Calculated properties

crystal & symmetry & functional & elastic constant (C11) [GPa] & elastic constant (C12) [GPa] & elastic constant (C13) [GPa] & elastic constant (C33) [GPa] & elastic constant (C44) [GPa] & elastic constant (C66) [GPa] \\
\hline
Pd$_2$Ag$_2$Zn & I4/mmm, #139 & r²SCAN & 189 & 91.4 & 122 & 156 & 67.8 & 48.1 \\